{"formula": "Hf2TiTaN", "sg": "P4/mmm, No. 123", "case": "neutral hafnium antisite on the tantalum site (Hf_Ta), 30-atom cell, from the pure elements", "xc": "r2SCAN meta-GGA", "defect formation energy [eV]": 0.1}
{"formula": "Cr3Si4", "sg": "I4/mmm, No. 139", "case": "(110) surface plane, 6.4 Å film", "xc": "r2SCAN meta-GGA", "average nearest-neighbor distance ⟨dNN⟩ [angstrom]": 2.405, "slab thickness between the outermost nuclei [angstrom]": 4.531, "minimum nearest-neighbour distance [angstrom]": 2.333}
{"formula": "Ti4CuGa5", "sg": "P4/m", "xc": "PET-OMAD-S (machine-learned potential)", "formation energy per atom [eV atom⁻¹]": -0.5}
{"formula": "TaFePt14", "sg": "P4/mmm, No. 123", "case": "neutral nitrogen interstitial (N_i), 32-atom cell", "xc": "r²SCAN+rVV10", "electronic DOS in a window of about ±0.4 eV centered on the Fermi energy [states/eV per atom]": 0.884, "DOS spin polarization near EF [%]": -3.43, "total spin moment per cell [μ_B]": 10.24, "maximum local spin moment [μ_B]": 3.593}
{"formula": "MgRu4FeGa2", "sg": "P4/mmm, No. 123", "case": "neutral magnesium antisite on the gallium site (Mg_Ga) (8-fold site), 32-atom cell", "xc": "PBEsol+DMFT", "remark": "not the ground state", "highest long-lived on-site d-electron moment in the paramagnetic (PM) phase [μ_B]": 2.296, "largest unscreened (instantaneous) d-shell local moment [μ_B]": 2.612}
{"formula": "Ti2GaN", "sg": "P63/mmc", "case": "(10-10) surface, 12.9 Å film", "xc": "r2SCAN meta-GGA", "γ_surf [J/m²]": 2.7}
{"formula": "Sc2Zn2O5", "sg": "P-3m1, No. 164", "xc": "DD-RSH-CAM", "calculated largest gap near EF [eV]": 5.653, "calculated gap between the highest occupied and lowest unoccupied levels [eV]": 5.653}
{"formula": "Sr2OPo", "sg": "P4/nmm, No. 129", "case": "neutral missing strontium atom (V_Sr) (10-fold site), 32-atom cell, from the pure elements", "xc": "optB86b-vdW", "remark": "doubtful: it includes the strain energy of another functional's geometry", "defect formation energy [eV]": 5.6}